DFT results

- K6Hg2O [Fm-3m]: r2SCAN σ_abs/V for a small spherical nanoparticle in water at λ = 400–700 nm 47 μm²/μm³, σ_abs/V for a small spherical nanoparticle in water at λ = 700–1350 nm 21 μm²/μm³
- HfTa6Sn6 [P6/mmm]: r2SCAN density of states at the Fermi level with spin-orbit coupling 0.29 per eV per atom